H in an interstitial position paired with a Si dopant on a Zr site in monoclinic ZrO₂ was studied in r2SCAN, where its metastable (+/0) CTL above the VBM equals 3.82 eV and its metastable (0/-) CTL above the VBM equals 1.65 eV.
Within HSE06, the (11-20) surface of Zn2GeO4 in R-3 (ending in O over 2 O, from the bulk band edges) is found to have an electron affinity (EA) of 5.0 eV.
A H monovacancy in CH₁₀AlFN₂O₆P₂ in Cmcm (site 8f at 0 0.52 0.63) was studied in HSE06, where its (+/0) CTL above the VBM equals 1.48 eV, its (+/0) CTL below the CBM equals 5.85 eV, its (0/-) CTL above the VBM equals 4.03 eV and its (0/-) CTL below the CBM equals 3.30 eV.
Within r2SCAN, the YFe₂B₂(001) surface in I4/mmm (Y-terminated, with B beneath) is found to have an E_vac − EF of 3.3 eV.